DFT results

| Formula | System | Theory | Remark | Apparent activation energy relative to the gas-phase reactant [eV] |
|---|---|---|---|---|
| HCOOH(a) → HCO(a) + OH(a) on oxygen-precovered molybdenum (110) at 10.7 O nm⁻² | surface cell area 1.12 nm² | RPBE//rev-vdW-DF2 | the layer has a lower arrangement that the search missed; the barrier may be far too high, as the path may not begin at the reactant's lowest pose; counts from the reactant's rearranged layer; the top may be too high, as its layer is in a higher form than the reactant's; any barrier to entering the layer is left out | 1.01 |
| reaction Ru(PhEt)(chd)* → Ru(cyclo[CH2CHCHCHCHCH])(PhEt)* + H* on Ru(0001) precovered with 3.8 NH per nm² | 1.59 nm² cell, PhEt: ethylbenzene, chd: 1,3-cyclohexadiene | RPBE//rev-vdW-DF2 | any barrier to entering the layer is left out | 1.71 |